First-principles data

When an As-on-Ti substitution in geikielite (MgTiO3) (site fraction 1/8) is calculated with r2SCAN meta-GGA, the computed largest energy gap near the Fermi level is 2.645 eV and the computed electronic gap between occupied and empty levels is 0.563 eV. Experiment gives undoped MgTiO3 (geikielite, R-3) a band gap of 3.7 eV.
We ran HSE06 hybrid DFT on a neutral O vacancy defect (3-fold site) in Sc3AlO6 (C2/m, #12) (40-site supercell) and found that its computed largest energy gap near the Fermi level is 3.495 eV and its computed electronic gap between occupied and empty levels is 1.531 eV.